bare (100) face of TiN, reaction [C2H5S]* + MoCl5 → Cl* + [C2H5S]MoCl4* at a full inhibitor layer of diethyl disulfide (bound by Et2S2 → 2 C2H5S*; 2.8 per nm²), less one molecule per cell,, 1.78 nm² periodic slab, gas held at 10 Pa
functional: transition-state theory on r²SCAN+rVV10
remark: not checked against measurements; from a constrained structure, not a true saddle; with estimated vibrations
log10 of the reaction probability per collision (400 °C): 0.0